Crystal	Case	Theory	Shortest bond from adsorbate B to surface Ru [Å]	Shortest bond from adsorbate H to surface Ru [Å]	Longest B-H bond length within the adsorbate [Å]
BH2 on acac-precovered Ru(0001) (2.5 acac/nm²)	1.59 nm² cell, acac: acetylacetonate	rev-vdW-DF2	2.12	1.71	1.39